We ran r2SCAN on Al at the Σ13 (510)[001] symmetric tilt grain boundary in bcc Mo (substituting on the most open Mo site, one solute atom per 0.76 nm²) (remark: this method missed its lab check) and found that its segregation energy from a substitutional site in bulk Mo (negative if bound) is -0.09 eV.